DFT results

Calculations on the band of the antisymmetric deformation of CH3 bonded to N (4 modes per cell) at the reacting site after the step Si-H* + Mo(NtBu)2(NMe2)2 → Si-Mo(NtBu)2(NMe2)* + HNMe2 on H–Si(100)(2×1) with one Si–H bond per dimer atom (slab model with a cell area of 1.2 nm²) with r²SCAN+rVV10 (remark: the product may have lower forms) yield a lowest harmonic normal-mode frequency within the band of 1458 1/cm and an ω_harm (highest mode of the band) of 1490 1/cm.
Calculations on the band of the antisymmetric C-H stretch of CH2 bonded to two C (mixed with the C-H stretch of CH bonded to two C and Ir; 3 modes per cell) at the reacting site after the step O-H* + Ir(EtCp)(cod) → O-Ir(cod)* + EtCpH (cod = 1,5-cyclooctadiene) on α-cristobalite SiO2(101) with a single-silanol density of 4.9 nm⁻² (slab model with a cell area of 1.6 nm²) with r²SCAN+rVV10 (remark: such values missed their lab check in r2SCAN+rVV10; the product may have lower forms) yield a lowest harmonic normal-mode frequency within the band of 3043 1/cm, an ω_harm (highest mode of the band) of 3076 1/cm, a harmonic infrared absorption frequency for surface-normal polarisation of 3066 1/cm and a harmonic wavenumber for an electric field parallel to the surface of 3075 1/cm.